Simulation summary

Calculations on Ag at a substitutional site in diamond-cubic Ge (Fd-3m, no. 227) (defect charge -3, lattice constants taken from experiment) with DFT-r2SCAN (remark: such values missed their lab check; one k-point can split like atoms by about 0.3 eV) yield an initial-state Ge 2p binding-energy shift from the perfect crystal (mean over 3 atoms 2.4 Å from the defect's centre, the lower in value of 2 sorts there) of -1.41 eV, an initial-state Ge 2p binding-energy shift from the perfect crystal (one atom 2.4 Å from the defect's centre, the higher in value of 2 sorts there) of -1.32 eV and an initial-state Ge 2p binding-energy shift from the perfect crystal (mean over 11 atoms 4.0 Å from the defect's centre) of -0.71 eV.

Calculations on P on Ge's site next to interstitial O in zinc-blende SiGe (F-43m) (an ordered alloy, charge -1) with DFT-r2SCAN (remark: such values missed their lab check; one k-point can split like atoms by about 0.3 eV) yield an initial-state Ge 2p binding-energy shift from the perfect crystal (mean over 4 atoms 3.3 Å from the defect's centre) of -0.52 eV, an initial-state Ge 2p binding-energy shift from the perfect crystal (mean over 2 atoms 3.8 Å from the defect's centre) of -0.46 eV, an initial-state Ge 2p binding-energy shift from the perfect crystal (one atom 4.5 Å from the defect's centre) of -0.28 eV and an initial-state Ge 2p binding-energy shift from the perfect crystal (one atom 4.7 Å from the defect's centre) of -0.15 eV.